DFT results

Within PET-MAD-S 1.6 (machine-learned potential), CuAsO4 (space group I-4, no. 82) (remark: without LO-TO splitting) is found to have a top zone-centre optical mode of 788 cm⁻¹.
Rh2In3 (space group P-3m1, no. 164) was studied in GGA-PBEsol, where its volume equals 18.9 A^3/atom.
Within PET-OMat-S (machine-learned potential), K2CdZnP2 (space group P-6m2, no. 187) is found to have a volume of 27.1 A^3/atom.
Within r2SCANh, Al2InB2As5 (space group Cm) is found to have a volume of 19.7 A^3/atom.